Calculated properties

DFT (r2SCAN) run on CdPb3SSeTe2 in #69 finished: D_calc = 7.273 g/cc, mean nearest-neighbour distance = 2.848 Å, unit-cell parameter a = 9.116 Å, lattice parameter b = 11.96 Å, c = 18.44 Å, average distance between Pb and its 6 nearest neighbours = 3.179 Å
DFT-PBEsol run on VCr2CoRh4 in #139 (remark: doubtful) finished: D_calc = 10.35 g/cc, mean nearest-neighbour distance = 2.593 Å, unit-cell parameter a = 5.281 Å, c = 7.197 Å, average distance between Rh and its 12 nearest neighbours = 2.609 Å, average distance between Co and its 12 nearest neighbours = 2.609 Å
DFT (r2SCAN) run on BeSiAs2 in #31 finished: D_calc = 4.071 g/cc, mean nearest-neighbour distance = 2.272 Å, unit-cell parameter a = 3.788 Å, lattice parameter b = 7.557 Å, c = 5.327 Å, average distance between As and its 4 nearest neighbours = 2.318 Å
r²SCAN+rVV10 run on Hf2ReS3Se2Te in #8 finished: D_calc = 7.486 g/cc, mean nearest-neighbour distance = 2.527 Å, unit-cell parameter a = 18.18 Å, lattice parameter b = 3.387 Å, c = 6.957 Å, lattice parameter β (conventional cell) = 106.7 deg
DFT (r2SCAN) run on YSc2GaO in Cmcm finished: D_calc = 4.853 g/cc, mean nearest-neighbour distance = 2.425 Å, unit-cell parameter a = 3.452 Å, lattice parameter b = 11.44 Å, c = 9.167 Å, average distance between Y and its 2 nearest neighbours = 2.357 Å
DFT (r2SCAN) run on ordered Sn0.25Ge0.25Si0.5O2 in #1 finished: D_calc = 3.328 g/cc, mean nearest-neighbour distance = 1.650 Å, unit-cell parameter a = 4.946 Å, lattice parameter b = 5.228 Å, c = 8.563 Å, average distance between Ge and its 4 nearest neighbours = 1.735 Å
hybrid DFT (HSE06) run on ordered MgCu2Si0.5Ge0.5S3Se in #8 finished: D_calc = 3.925 g/cc, mean nearest-neighbour distance = 2.268 Å, unit-cell parameter a = 10.57 Å, lattice parameter b = 7.756 Å, c = 7.784 Å, lattice parameter β (conventional cell) = 90.50 deg
DFT (r2SCAN) run on Mn2CoNi12 in #12 finished: D_calc = 8.822 g/cc, mean nearest-neighbour distance = 2.467 Å, unit-cell parameter a = 4.325 Å, lattice parameter b = 7.488 Å, c = 10.25 Å, lattice parameter β (conventional cell) = 98.07 deg
DFT-PBEsol run on CsVN2 in #227 finished: D_calc = 4.961 g/cc, mean nearest-neighbour distance = 2.202 Å, unit-cell parameter a = 8.278 Å, average distance between Cs and its 20 nearest neighbours = 3.493 Å
hybrid DFT (HSE06) run on Mg3V2O8 in #166 finished: D_calc = 3.475 g/cc, mean nearest-neighbour distance = 1.765 Å, unit-cell parameter a = 5.571 Å, c = 16.15 Å, average distance between Mg and its 6 nearest neighbours = 2.253 Å; vs experiment: Mg3V2O8 (orthorhombic, Cmce): density 3.473 g/cm³ (calculated from X-ray cell)
hybrid DFT (HSE06) run on YMn3AlGa3O12 in R-3 (remark: not the ground state) finished: D_calc = 5.820 g/cc, mean nearest-neighbour distance = 1.946 Å, unit-cell parameter a = 10.31 Å, c = 6.335 Å, average distance between Al and its 6 nearest neighbours = 1.908 Å, average distance between Ga and its 6 nearest neighbours = 1.963 Å
DFT (r2SCAN) run on AlGaSb2O8 in P2 finished: D_calc = 6.269 g/cc, mean nearest-neighbour distance = 1.932 Å, average distance between Ga and its 6 nearest neighbours = 2.000 Å, average distance between Al and its 6 nearest neighbours = 1.930 Å